clean Si(111)-2×2 with adatoms, band of the Si-H stretch of SiH bonded to two Cl and Si (one mode per cell) at the reacting site after the step SiH2Cl2(g) → SiHCl2* + H* (at an adatom and the nearest rest atom (bare Si and bare Si)), 1.5 nm² cell / PBEsol (remark: the product may have lower forms) / harmonic wavenumber: 2150 cm-1
outward O diffusion at Ir(111), weakest-bound O_ads of 9 per cell (15.5 atoms nm⁻²), starting 2.15–4.3 Å below the surface and ending in the first 2.15 Å below it, both at minimum-energy sites, coadsorbates staying on the surface / RPBE + harmonic transition-state theory on rescaled rev-vdW-DF2 geometries and vibrations (remark: not checked against measurements; a lower route may have been missed; the saddle leads to a state with a displaced host atom) / log10 of the rate constant in s⁻¹ (200 °C): -9.4 / log10 of the rate constant in s⁻¹ (300 °C): -5.5 / log10 of the rate constant in s⁻¹ (400 °C): -2.7
a-InGaZnO (In:Ga:Zn = 1:4:1), Ga atom (neighbours O at 1.84, 1.85, 1.90, 1.94 and 2.03 Å; nearest metal Zn at 2.98 Å; 2.53 Å from the defect) at interstitial H (charge +1; as a hydroxyl; nearest metals Zn at 2.4 Å, Ga at 2.5 Å, Ga at 2.5 Å, In at 2.7 Å and In at 2.8 Å) / r²SCAN (remark: such values missed their lab check; a learned potential made the glass) / quadrupole coupling C_Q of ⁷¹Ga: 16.8 MHz / field-gradient asymmetry η: 0.22
loss of one F atom from adsorbed RhF6 to the Rh(111) surface, leaving RhF5* and F*, at a CH3 precoverage of 6.0 per nm², in-plane cell area 1.01 nm² / rev-vdW-DF2 (remark: this method missed its lab check on clean surfaces' barriers; the search may have missed a lower arrangement of the layer) / activation barrier from the adsorbed reactant: 0.59 eV / energy of the transition state less that on the clean surface, both relative to the gas: -0.54 eV
AlCl3 adsorbed on Al/Ru-terminated RuAl(110) / RPBE//rev-vdW-DF2 (remark: the same calculation in rev-vdW-DF2 missed its lab check) / adsorption energy (negative if bound): -1.22 eV / formation energy (against Al(s), HCl(g) and H2(g)): -4.11 eV
the reaction CH3CH(CH3)OH* → CH3CH(CH3)O* + H* on Mo(110) precovered with 8.0 Cl per nm², 1.12 nm² cell / rev-vdW-DF2 / O-H distance in the transition state (breaking bond): 1.25 Å / magnitude of the transition state's imaginary frequency (rigid slab): 1153 cm-1 / net Bader charge on the adsorbate in the transition state: -0.39 e / zero-point correction to the forward barrier: -0.19 eV
bixbyite indium(III) oxide, Ir_In defect, 6-fold O-coordinated In site, mean distance 2.18 Å, total magnetic moment 1 μB for q = +1 and 0 μB for q = 0 / r²SCAN (remark: such energies were too low in their lab check) / vertical photoionization energy (electron release from charge 0): 0.72 eV
aqueous cleavage of the Si-O bond of Si(OH)3-OGe(OH)3 (a cluster model of SiGe's oxide) by OH⁻ with N(CH3)4⁺, extra explicit H2O: 3, etchant: 1 mol/L, preassociated, mechanism: associative / r2SCAN-D4/SMD//B3LYP-D4 (remark: this method missed its lab check; the change with temperature is unreliable) / log10 of the Eyring rate per bond in s⁻¹ (80 °C, 1 mol/L of preassociated etchant): 6.1
a-InGaZnO (In:Ga:Zn = 2:1:1), In atom (bonded to 7 O; 3.67 Å from the defect) at interstitial H (charge -1; as H on metal; nearest metals In at 1.8 Å, In at 1.9 Å, Zn at 2.7 Å, Zn at 3.0 Å and In at 3.2 Å) / r²SCAN (remark: not checked against measurements; a learned potential made the glass; usually not the lowest form at this charge; without the cell's charged background, about 0.2 eV higher per unit of positive charge; with the core hole its sign may differ) / initial-state In 1s binding-energy shift (relative to its element's mean in the defect-free film): -0.46 eV / initial-state In 1s binding-energy shift (relative to the same atom without the defect): -0.09 eV
an extra Br atom in amorphous Ru50Ta50, in one cell, at the most stable site, with nearby atoms Ru 2.56, Ta 2.60, Ta 2.66, Ta 2.69, Ru 2.80, Ru 2.84, Ta 2.84, Ta 3.06 Å away / r²SCAN (remark: a most stable site has a host atom moved to another place, and a lower one may have been missed; a learned potential made the glass) / vibrational frequency of Br in the fixed host (lowest of three modes): 125 cm⁻¹ / vibrational frequency of Br in the fixed host (middle of three modes): 147 cm⁻¹ / vibrational frequency of Br in the fixed host (highest of three modes): 189 cm⁻¹
clean MgO(100) slab, ligand transfer O* + TaF5 → O-TaF4* + F*, which hands F to a top Mg atom (originally bonded to 5 O), surface area of 1.41 nm² per cell / r2SCAN+rVV10 (remark: not checked against measurements) / adsorption energy before reaction (negative if bound): -3.35 eV / reaction energy (from the separated reactants to the product): -0.64 eV
reaction of HCl with HfF3–OHf(OH)3 (model compound for HfO2) that cleaves the Hf–O linkage in aqueous solution, 1 M pre-complexed etchant, +3 explicit H2O, new metal-ligand bond forms first / ωB97M-V/C-PCM//B3LYP-D4 (remark: this method missed its lab check; the change with temperature is unreliable; the metal has fewer neighbors than in many solids, so may react far more easily than its film; the metal may hold too few waters; ωB97M-V's barriers on metals are below measured ones; forms with a further bridge, which can be much lower, were left out) / log10 of the Eyring rate per bond in s⁻¹ (80 °C, 1 mol/L of preassociated etchant): 2.1
F-passivated diamond(111), one F on each top C atom, etch step (*C)3CF + HF(g) → (*C)2CF2 + *CH (HF breaking the C-C back bond), simulation cell of 0.88 nm² / transition-state theory on HSE06-D3(BJ)//r2SCAN+rVV10 (remark: r2SCAN+rVV10 missed its lab check on barriers) / log10 of the rate of crossing the barrier in s⁻¹ (from the gas at 1 Torr, per free site, 25 °C): -171.5 / log10 of the rate of crossing the barrier in s⁻¹ (from the gas at 1 Torr, per free site, 250 °C): -96.9 / log10 of the rate of crossing the barrier in s⁻¹ (from the gas at 1 Torr, per free site, 600 °C): -57.1
SiO2/Si(001) interface (model 3), Si dangling bond (backed by three Si, a centre of the Pb family) with Sb in place of the Si near the interface, at a depth of 0.9 Å in the Si from interface 1 / HISS (remark: one site in one model; not checked against measurements) / passivation reaction energy (negative if exothermic) exchanging atoms with rhombohedral Sb and Si (Fermi level at mid-gap of Si): -1.00 eV
alpha-quartz GeO2 (space group P3121), P on Ge's site next to a vacancy of Ge, charge -1, C1 symmetry, local vibrational mode: the 3rd highest of 6 found about its light atoms, in a phonon gap / RPBE at r2SCAN's lattice (remark: its lab check passed, but had no case like this; further local modes may be missing) / harmonic wavenumber: 651 cm-1
AlCpCl2 adsorbed on Al-terminated NiAl(100) / optB88-vdW//rev-vdW-DF2 (remark: the same calculation in rev-vdW-DF2 missed its lab check on binding energies; an adsorbate's ring lies on the surface, and has nearly left its metal; some starts fell apart, so it may be short-lived) / harmonic free energy of adsorption at 10 Pa (200 °C): -1.97 eV / harmonic free energy of adsorption at 10 Pa (300 °C): -1.66 eV / harmonic free energy of adsorption at 10 Pa (400 °C): -1.36 eV
hexagonal lanthana (space group P-3m1), Y_La-Si_La, charge +1, C1 but nearly Cs symmetry, local vibrational mode: the 3rd highest of 4, mainly a stretch of O-Si / PBEsol at r2SCAN's lattice (remark: its lab check passed, but had no case like this) / harmonic wavenumber: 788 cm-1
rock salt Al0.67Sc0.33N with Zn on 4.17% of the cation sites and Si on 4.17% of the cation sites, stress-free, one quasi-random Al28Sc16Si2Zn2N48 cell / r2SCAN+rVV10 (remark: not checked against measurements) / lattice constant a: 4.218 Å
α-cristobalite SiO2(101) surface with 4.9 single silanol groups per nm², band of the O-H stretch of weakly hydrogen-bonded OH bonded to Si (one mode per cell) at the reacting site after the step O-Ru(C5H5)(CO)2* + H2O → O-Ru(OH)(CO)2* + CpH (earlier: RuCpEt(CO)2 binds at O-H and loses Et as C2H6), in-plane cell area of 1.6 nm² / PBEsol (remark: the product may have lower forms) / mean length of the stretching bonds: 0.983 Å
TiAlN2 (space group I41/amd), vanadium incorporated on the aluminum sublattice, chemically ordered alloy / RPBE on r2SCAN geometries / magnetic moment of V: 0 μB
silicon dangling-bond site (two N and one O back-bonds) occupied by As, near the interface of a Si2N2O layer on Si(001), 3.4 Å from interface 2 on the amorphous Si2N2O side / HSE06 (remark: one site in one model; this method missed its lab check) / isotropic As-75 hyperfine coupling of the atom with the most spin (charge state -1): 88.0 MHz
O vacancy near the interface of SiO2 on the polar faces of Al0.25Ga0.75N, 5.9 Å into the amorphous SiO2 from interface 1, the metal face, (0001), of Al0.25Ga0.75N against SiO2, total charge 0, reaction: among the atoms of Si-Si + H2, a step that breaks H-H and forms Si-H and Si-H / r²SCAN (remark: one path at one site in one model; a more direct path may be much lower; may include a change elsewhere in the stack; the reactants have a lower arrangement; not checked against measurements) / forward barrier: 1.54 eV
Al8SbAs7 (space group F-43m), Te on As's site, an ordered alloy, on the 24g site with 4 Al neighbours at a mean 2.47 Å / DD-RSH-CAM + a hydrogenic model with r2SCAN's band mass (remark: this method missed its lab check) / transition level above valence band (+1/0): 1.75 eV / transition level below conduction band (+1/0): 0.03 eV
hydroxyl-terminated α-Al2O3(0001), 15.3 bridging OH per nm², reaction (O)2AlEt* + H2O → (O)2Al(OH)* + C2H6 (co-reactant's ligand exchange; following O-H* + AlEt3 → O-AlEt2* + C2H6 and then O-H* + O-AlEt2* → (O)2AlEt* + C2H6; the grafted Al is bonded to two O and one OH of the surface), A = 1.37 nm² per surface cell / transition-state theory on rev-vdW-DF2//r2SCAN+rVV10 (remark: r2SCAN+rVV10 missed its lab check on barriers) / log10 of the rate constant of crossing the barrier in s⁻¹ (from the adsorbed state, 300 °C): 4.9 / log10 of the rate constant of crossing the barrier in s⁻¹ (from the adsorbed state, 400 °C): 6.1
ordered Mg0.75Cd0.25Te (space group P-43m), Cu_Cd defect, chemically ordered alloy / DD-RSH-CAM (remark: this charge state isn't settled) / distance from the Cu atom to its nearest neighbour, Te (charge +2): 2.57 Å / displacement of the Cu atom from the lattice site (charge +2): 0.63 Å / distance from the Cu atom to its nearest neighbour, Te (charge 0): 2.69 Å / displacement of the Cu atom from the lattice site (charge 0): 0.00 Å / distance from the Cu atom to its nearest neighbour, Te (charge -1): 2.67 Å / displacement of the Cu atom from the lattice site (charge -1): 0.01 Å
4H-silicon carbide, F_i-Mg_Si, 4H, q = +1, S = 1, Si(k) site, approx. Cs point group / r2SCAN on HSE06 geometries / net spin on all the C atoms: 1.82 electrons / net spin on all the F atoms: 0.04 electrons / net spin on all the Mg atoms: 0.09 electrons / net spin on all the Si atoms: 0.05 electrons
a-InGaZnO (In:Ga:Zn = 2:3:1), O atom (of a hydroxyl; neighbours Ga at 1.86 Å (which has 4 O), In at 2.11 Å (6 O); H at 1.023 Å; 1.02 Å from the defect) at interstitial H (charge +1; as a hydroxyl; nearest metals Ga at 2.3 Å, In at 2.6 Å, In at 2.7 Å, In at 2.9 Å and In at 2.9 Å) / r2SCAN with half a core hole (remark: such values missed their lab check; a learned potential made the glass) / shift of the onset of the O K-edge absorption (relative to the same atom without the defect): 1.33 eV / shift of the centroid of the O K-edge absorption (relative to the same atom without the defect): 1.39 eV
surface-hydroxylated bixbyite-structured Y2O3(111) bearing 3.1 bridge-bonded OH per nm², surface O atom (bonded to H and 3 Y; 0.6 Å below the adsorbate-free surface's top heavy atom) beside reacted EtSH (split into C2H5S (on Y) and H (on O)), adsorbed at an areal density of 0.52/nm² / PBEsol ΔSCF on r2SCAN+rVV10 geometries (remark: its lab check passed, but had no case like this; other products may be lower) / core-level O 1s binding energy (from the vacuum level of the adsorbate-free surface, calibrated to one measured line): 535.73 eV / core-level O 1s binding-energy shift (relative to the substrate's own line): 2.59 eV
amorphous gallium zinc oxide with an atomic Ga:Zn ratio of 5:1, Ga atom (bonded to 5 O; 2.95 Å from the defect) at an O vacancy with one H 2.9 Å away (charge -1; as H on metal; the missing O was bonded to 3 Ga; the metals nearest to the vacant site are Ga at 1.5 Å, Ga at 1.6 Å, Ga at 2.1 Å, Ga at 3.1 Å and Ga at 3.5 Å) / LAK on r2SCAN geometries (remark: such values missed their lab check; a learned potential made the glass; metals trap two of the electrons; the sign means little, as η is near 1) / quadrupole coupling C_Q of ⁷¹Ga: -7.3 MHz
outward hopping of O atoms at the CoSi2(110) surface with Co/Si termination, 1.2 O atoms/nm², from the lowest-energy site at a depth of 2.15–4.3 Å to the lowest-energy site within 2.15 Å below the surface / r2SCAN+rVV10 on rescaled rev-vdW-DF2 geometries (remark: not checked against measurements; not the effective barrier, as the route passes a lower minimum that would trap the atom) / energy of the saddle point relative to the starting site (without zero-point energy): 0.81 eV
protolytic elimination of HI from HfI4 + PH3 to form Hf(PH2)I3 in the gas phase / ωB97X-D3(BJ) / activation entropy at 298 K and 1 bar (from separated reactants, singlet path): -131.4 J/(mol K) / zero-point contribution to the activation enthalpy (from separated reactants, singlet path): -3.9 kJ/mol
(01-12)-oriented InF3 surface, ligand transfer F* + AlH(CH3)2 → H* + AlF(CH3)2, which hands H to a top In atom (originally bonded to 6 F), surface area of 1.17 nm² per cell / rev-vdW-DF2//r2SCAN+rVV10 (remark: not checked against measurements) / adsorption energy before reaction (negative if bound): -2.31 eV / reaction energy (from the separated reactants to the separated products): -0.86 eV / reaction energy (from the separated reactants to the adsorbed products, before desorption): -2.44 eV / desorption energy of the gaseous product: 1.58 eV